DFT results

| compound | space group | system | functional | remark | result |
|---|---|---|---|---|---|
| Zn₂MgS₂Se | Imm2 | (1 0 0) surface, 9.7 Å film | r2SCAN+D3(BJ) | - | calculated smallest direct gap 2.905 eV |
| Ir₆SrSiAs₃ | P6̄m2 | neutral Ir vacancy (10-fold site), 33-atom cell, from the pure elements | BLYP | doubtful: it includes the strain energy of another functional's geometry | defect formation enthalpy ΔHf -0.53 eV |
| ordered Mg₀.₅Hg₀.₅S | I4̄2d | Cl substitutional on S, 1 in 16 | AM05 | doubtful: it includes the strain energy of another functional's geometry | substitutional energy 0.33 eV |
| Al₃CuY₃Ge₂ | P6̄2m | (101̄0) surface, 6.0 Å film | r2SCAN | - | E_vac − EF 3.14 eV |
| ilmenite-type ZnSiO₃ | R3̄ | - | HISS | - | calculated largest gap near EF 7.173 eV; calculated ε(lowest unoccupied) − ε(highest occupied) 7.173 eV |
| Zr8ZnO9 | R3 | far pair | r2SCAN | doubtful: the cell, or its vacuum, may be too small for this result | defect pairing energy (negative when pairing is favourable) 0.386 eV |
| Zr₂O | Pnnm | - | HSE06 | - | K0 172 GPa |
| Ge₆SnSe₈ | R3̄ | - | HSE06 | - | calculated energy gap 0.88 eV |
| In₃BN₄ | P4̄3m | neutral H interstitial, 64-atom cell, from the pure elements | r2SCAN+SOC | doubtful: it includes the strain energy of another functional's geometry | defect formation enthalpy ΔHf -0.53 eV |
| Ba₃SiCl₂ | Immm | (1 0 0) surface, 4.7 Å film | r2SCAN | - | surface formation energy 0.47 J m⁻² |
| ilmenite-type NbLiO₃ | - | Ir substitutional on Li, 1 in 8 | SOGGA11 | doubtful: it includes the strain energy of another functional's geometry | substitutional energy 7.51 eV |
| 2H-CuAlO2 | P63/mmc | P substituting for Cu, 1 in 8 | HSE06 | doubtful | calculated largest gap near EF 1.341 eV; total spin moment ms of the cell 0.500 μB; largest on-site spin moment 0.109 μB |
| BiGaSr | Pnma | neutral Bi vacancy, 24-atom cell, from the pure elements | HSE06 | doubtful: it includes the strain energy of another functional's geometry | defect formation enthalpy ΔHf 1.80 eV |
| Si2Se | P21/m | - | rev-vdW-DF2 | doubtful: it relaxed to a cell whose proportions differ from the given one's by over 8% | K0 39 GPa |
| Pd₃Pt₅ | R3̄m | - | SCAN | - | D(E) averaged from about 0.4 eV below to about 0.4 eV above EF 1.520 states/eV per atom |
| Sn5S6 | C2/m | (010) surface, 16.9 Å film | HSE06 | - | calculated energy gap 0.80 eV |
| BiAs₃S₆ | P2₁/m | - | LDA | - | calculated smallest direct gap 0.825 eV |
| Ag₂AuSr | R3m | (112̄0) surface, 9.3 Å film | PBEsol | - | E_vac − EF 3.81 eV |
| Cu₂BaSi | C2/m | - | PBEsol+D3(BJ) | - | D(E) averaged from about 0.4 eV below to about 0.4 eV above EF 0.442 states/eV per atom |
| InGaSSe | Pmn21 | - | LDA | - | CBM effective mass 0.23 mₑ |
| Eu₂O₂S | P3̄m1 | (101̄1) surface, 11.9 Å film | PBEsol | - | D(E) averaged from about 0.2 eV below to about 0.2 eV above EF 1.655 states/eV per atom; spin polarization near the Fermi level 99.99 %; largest on-site spin moment 6.153 μB |
| NiPt₅GeSi₂ | Amm2 | - | HISS | - | calculated energy gap 0.00 eV |
| VPtSe4 | - | P substituting for Se (site 3 of 4) in a sheet, 3.12% P | r2SCAN | doubtful | ionisation energy 5.42 eV |
| kermesite (Sb₂OS₂) | - | - | rev-vdW-DF2 | - | reciprocal of the direction-averaged inverse hole effective mass 1.074 mₑ |